Calculated properties

[transition-state theory on HSE06-D3(BJ)//r2SCAN+rVV10] amorphous Si3N4, surface groups: 4.3 NH2/nm² + 4.3 NH/nm², tricarbonyl(trimethylenemethane)ruthenium adsorbed on a full inhibitor layer of benzenethiol (bound by PhSH + NH2* → C6H5S* + NH3; 3.4 per nm²), 1.16 nm² cell, gas at 10 Pa (remark: not checked against measurements; one patch of a glass that a learned potential made; the slab has a lower form; with estimated vibrations): log10 of the equilibrium fractional coverage by the intact molecule, ignoring reactions (250 °C) = -9.5
[transition-state theory on HSE06-D3(BJ)//r2SCAN+rVV10] methylated amorphous SiO2 (a model of SiOCH), with 2.8 Si-CH3 and 1.4 OH per nm², phenylphosphonic acid adsorbed, 1.45 nm² cell, gas at 10 Pa (remark: not checked against measurements; one patch of a glass that a learned potential made; the slab may have a lower form): log10 of the equilibrium fractional coverage by the intact molecule, ignoring reactions (250 °C) = -1.0